First-principles data

Q: What does r²SCAN+SOC give for hexagonal MgPd2Zn3 in P6/mmm?
A: The electronic density of states near the Fermi level (within about 0.2 eV) is 0.305 states/eV per atom.

Task: estimate the DFT (r2SCAN) result for tetragonal CuScCl4 in I-4.
Answer: CBM effective mass 2.35 m_0

Task: estimate the PET-OMAD-S (machine-learned potential) result for cubic LiScPtSn in F-43m.
Answer: E_f -0.9 eV per atom

Task: estimate the DFT (r2SCAN) result for tetragonal CaRh2Zn2B in P4/mmm.
Answer: phonon resistivity ρph perpendicular to c at room temperature 23.95 μΩ-cm, e-ph resistivity at room temperature (I ∥ c) 21.52 μΩ-cm, electron-phonon mass enhancement parameter λ 0.377 and mean free path of electrons at room temperature 7.829 nm

Task: estimate the HISS result for Rb2ZrCl2Br4 in C2/m (on the lattice of Rb2TiCl2Br4).
Answer: theoretical energy band gap 4.5 eV

Task: estimate the PET-MAD-S 1.6 (machine-learned potential) result for cubic CuZn6 in Fm-3m.
Answer: incompressibility 86 GPa

Q: What does MS-B86bl give for orthorhombic TiMo5IrAg in Pmm2?
A: The electronic density of states near the Fermi level (within about 0.2 eV) is 1.043 states/eV per atom.

Task: estimate the PET-OMat-S+D3(BJ) (machine-learned potential) result for monoclinic AgHg2AlSe3S in Cm.
Answer: G_VRH 14.71 GPa, E_VRH 40.15 GPa, ν (Hill average) 0.365, longitudinal sound speed in the polycrystalline material 3.270 km s⁻¹, polycrystalline shear wave velocity 1.507 km s⁻¹ and ΘD (elastic) 171.1 K

Task: estimate the hybrid DFT (HSE06) result for orthorhombic In5GaP5As in Pmm2.
Answer: theoretical smallest direct gap 1.224 eV

Q: What does r²SCAN+D3(BJ) give for trigonal Zr2SnS5Se in P3m1 (at a pressure of 3 GPa) (remark: without LO-TO splitting)?
A: The highest optical phonon frequency at Γ is 368 cm-1.

Task: estimate the DFT (r2SCAN) result for Sr2ScO3Cl in P4/nmm (+1.5% uniaxial strain along [110]).
Answer: strain-induced change in total energy 1.919 meV atom⁻¹ and σ (uniaxial, tension positive) 2.427 GPa

Q: What does PET-OMAD-S+D3(BJ) (machine-learned potential) give for orthorhombic InGa3Al2N6 in C222?
A: The minimum optical phonon frequency ω_min at the Γ point (imaginary modes negative) is 137.3 cm-1, the average κL at room temperature is 58.42 W/(m K) and the Tr(κL)/3 at room temperature with zero isotopic mass variance is 60.49 W/(m K).

Task: estimate the PET-OMat-S+D3(BJ) (machine-learned potential) result for CdI2-type SiS2 in P-3m1 (-1% uniaxial strain along [11-20]).
Answer: strain-induced change in total energy 1.017 meV atom⁻¹ and σ (uniaxial, tension positive) -1.839 GPa

Q: What does PET-OMAD-S (machine-learned potential) give for rhombohedral In2Ga5As7 in R3m?
A: The elastic stiffness coefficient c44 is 27.02 GPa, the ν (Hill average) is 0.277, the empirical Vickers hardness estimate is 4.690 GPa, the longitudinal sound speed in the polycrystalline material is 4.326 km s⁻¹, the polycrystalline shear wave velocity is 2.402 km s⁻¹ and the ΘD (elastic) is 275.0 K.

Task: estimate the DFT (r2SCAN) result for rhombohedral TiIr3O8 in R-3.
Answer: resistivity ρ at 300 K 48 μΩ-cm

Q: What does MACE-MPA-0 (machine-learned potential) give for orthorhombic Zn2PbO4 in Cmmm (remark: without LO-TO splitting)?
A: The highest optical phonon frequency at Γ is 548 cm-1.